DFT results

According to PET-MAD-S 1.6 (machine-learned potential), PbSi4CGe4 (Imm2) (+1% biaxial strain in the (001) plane) has a strain energy per atom of 1.625 meV/atom and an average in-plane normal stress (+ tensile, − compressive) of 1.252 GPa.
At the DFT-LDA level, boron monoarsenide (P-6m2) shows a lowest Γ-point phonon frequency excluding acoustic modes (imaginary reported as negative) of 27.98 cm⁻¹.
At the DFT (PBEsol) level, Mg<sub>6</sub>WTeO<sub>12</sub> (R-3) shows a calculated lowest direct bandgap of 3.474 eV.
At the PBE+U level, In<sub>2</sub>Fe<sub>4</sub>O<sub>9</sub> (Pbam) shows a largest local spin magnetic moment μ<sub>spin</sub> of 4.280 Bohr magnetons.